Calculated properties

Q: What does HSE06 give for a substitutional F impurity at the O site neighboring a substitutional F impurity at the O site in ferroelectric orthorhombic hafnium oxide (charge +1, spin 1/2, on the O site with 3 Hf at a mean 2.10 Å and the O site with 3 Hf at a mean 2.10 Å, about C1 symmetry, nucleus: O with 4 Hf at 2.12 to 2.22 Å, 2.12 Å from the atom with the most spin) (remark: this charge is never the stable one; the electron may be partly the host's own)?
A: The oxygen-17 hyperfine interaction tensor eigenvalue closest to zero is -2.11 MHz, the principal component of A(¹⁷O) with the second-largest magnitude is -2.86 MHz, the ¹⁷O HFC principal value Aii (greatest in magnitude) is -25.8 MHz and the A_iso^core(¹⁷O) is 5.05 MHz.

Task: estimate the HSE06 result for a substitutional Mo impurity at the In site neighboring interstitial O in bixbyite indium oxide (charge 0, spin 1/2, on the In site with 6 O at a mean 2.19 Å, about C1 symmetry, nucleus: O with 1 Mo at 1.80 Å and 2 In at 2.21 to 2.30 Å, part of the defect, 1.8 Å from the atom with the most spin).
Answer: oxygen-17 hyperfine interaction tensor eigenvalue closest to zero 3.23 MHz, principal component of A(¹⁷O) with the second-largest magnitude -5.11 MHz, ¹⁷O HFC principal value Aii (greatest in magnitude) 14.4 MHz and A_iso^core(¹⁷O) -5.05 MHz

Q: What does HSE06 give for C on N's site next to C on N's site in Si2N2O [Cmc21] (charge 0, spin 1, about C1 symmetry, nucleus: O with 2 Si at 1.62 Å, 2.77 Å from the atom with the most spin)?
A: The oxygen-17 hyperfine interaction tensor eigenvalue closest to zero is -10.6 MHz, the principal component of A(¹⁷O) with the second-largest magnitude is -13.0 MHz, the ¹⁷O HFC principal value Aii (greatest in magnitude) is -15.4 MHz and the A_iso^core(¹⁷O) is 1.48 MHz.

Task: estimate the HSE06 result for a substitutional Sc impurity at the Hf site neighboring a substitutional Sr impurity at the Hf site in ordered Hf₀.₅Zr₀.₅O₂ [Pc] (polar orthorhombic phase, Hf and Zr in alternate (001) planes, charge 0, spin 1/2, about C1 symmetry, nucleus: O with 1 O at 2.08 Å, 2 Zr at 2.19 to 2.32 Å and 2 Hf at 2.20 to 2.25 Å, 2.08 Å from the atom with the most spin) (remark: a lower, rearranged state exists).
Answer: oxygen-17 hyperfine interaction tensor eigenvalue closest to zero -16.6 MHz, principal component of A(¹⁷O) with the second-largest magnitude -17.0 MHz, ¹⁷O HFC principal value Aii (greatest in magnitude) -188 MHz and A_iso^core(¹⁷O) 48.7 MHz

Q: What does HSE06 give for a substitutional La impurity at the Zr site neighboring H at an interstitial site in baddeleyite (zirconia) (charge +1, spin 1/2, about C1 symmetry, nucleus: O with 3 Zr at 2.15 to 2.25 Å and 1 La at 2.41 Å, 4.48 Å from the atom with the most spin) (remark: a lower, rearranged state exists)?
A: The oxygen-17 hyperfine interaction tensor eigenvalue closest to zero is -1.13 MHz, the principal component of A(¹⁷O) with the second-largest magnitude is -1.16 MHz, the ¹⁷O HFC principal value Aii (greatest in magnitude) is -7.08 MHz and the A_iso^core(¹⁷O) is 1.62 MHz.

Q: What does HSE06 give for F on O's site next to N on O's site in HfSiO4 [I41/amd] (charge -1, spin 1/2, about Cs symmetry, nucleus: O with 1 Si at 1.64 Å and 2 Hf at 2.07 to 2.34 Å, 2.88 Å from the atom with the most spin, mean of 2 alike) (remark: this charge is never the stable one)?
A: The oxygen-17 hyperfine interaction tensor eigenvalue closest to zero is -36.8 MHz, the principal component of A(¹⁷O) with the second-largest magnitude is -36.9 MHz, the ¹⁷O HFC principal value Aii (greatest in magnitude) is -64.4 MHz and the A_iso^core(¹⁷O) is 6.78 MHz.

Q: What does HSE06 give for a substitutional Si impurity at the Al site neighboring a vacancy on the O sublattice in theta-alumina (charge 0, spin 1/2, on the Al site with 4 O at a mean 1.77 Å and the O site with 3 Al at a mean 1.79 Å, about C1 symmetry, nucleus: O with 3 Al at 1.75 to 1.88 Å, 1.87 Å from the atom with the most spin)?
A: The oxygen-17 hyperfine interaction tensor eigenvalue closest to zero is -39.0 MHz, the principal component of A(¹⁷O) with the second-largest magnitude is -39.0 MHz, the ¹⁷O HFC principal value Aii (greatest in magnitude) is -59.4 MHz and the A_iso^core(¹⁷O) is 4.78 MHz.

Q: What does HSE06 give for Y on Ge's site in α-quartz GeO2 [P3121] (charge +2, spin 3/2, about C1 symmetry, nucleus: O with 1 Ge at 1.79 Å, with the most spin) (remark: a lower, rearranged state exists; a state with opposed spins is lower; the ground state is unsure)?
A: The oxygen-17 hyperfine interaction tensor eigenvalue closest to zero is 29.1 MHz, the principal component of A(¹⁷O) with the second-largest magnitude is 33.0 MHz, the ¹⁷O HFC principal value Aii (greatest in magnitude) is -105 MHz and the A_iso^core(¹⁷O) is 41.0 MHz.

Task: estimate the HSE06 result for a substitutional Sn impurity at the La site in A-type lanthanum oxide (charge -2, spin 1/2, about C1 symmetry, nucleus: O with 4 La at 2.34 to 2.58 Å, 3.46 Å from the atom with the most spin) (remark: this charge is never the stable one).
Answer: oxygen-17 hyperfine interaction tensor eigenvalue closest to zero -6.76 MHz, principal component of A(¹⁷O) with the second-largest magnitude -6.95 MHz, ¹⁷O HFC principal value Aii (greatest in magnitude) -20.0 MHz and A_iso^core(¹⁷O) 3.36 MHz

Task: estimate the HSE06 result for a substitutional Ge impurity at the Si site neighboring Na at an interstitial site in alpha-quartz silica [P3₂21] (charge 0, spin 1/2, about C1 symmetry, nucleus: O with 1 Si at 1.60 Å, 1 Ge at 1.84 Å and 1 Na at 2.34 Å, 1.84 Å from the atom with the most spin) (remark: this charge is never the stable one).
Answer: oxygen-17 hyperfine interaction tensor eigenvalue closest to zero -16.8 MHz, principal component of A(¹⁷O) with the second-largest magnitude -16.9 MHz, ¹⁷O HFC principal value Aii (greatest in magnitude) -29.8 MHz and A_iso^core(¹⁷O) 2.82 MHz

Task: estimate the HSE06 result for a substitutional Na impurity at the Mg site in periclase (magnesium oxide) (charge 0, spin 1/2, about Cs symmetry, nucleus: O with 6 Mg at 2.09 to 2.14 Å, 2.88 Å from the atom with the most spin) (remark: HSE06, which gave the structure, may spread the hole too far; its structure isn't quite that of the measured centre).
Answer: oxygen-17 hyperfine interaction tensor eigenvalue closest to zero 6.44 MHz, principal component of A(¹⁷O) with the second-largest magnitude 6.49 MHz, ¹⁷O HFC principal value Aii (greatest in magnitude) -24.7 MHz and A_iso^core(¹⁷O) 8.72 MHz

Q: What does HSE06 give for a substitutional P impurity at the Si site neighboring H at an interstitial site in zircon (ZrSiO₄) (charge -1, spin 1/2, about C1 symmetry, nucleus: O with 1 P at 1.58 Å and 2 Zr at 2.25 to 2.36 Å, 2.36 Å from the atom with the most spin) (remark: this charge is never the stable one)?
A: The oxygen-17 hyperfine interaction tensor eigenvalue closest to zero is 1.55 MHz, the principal component of A(¹⁷O) with the second-largest magnitude is 5.45 MHz, the ¹⁷O HFC principal value Aii (greatest in magnitude) is 6.15 MHz and the A_iso^core(¹⁷O) is 0.40 MHz.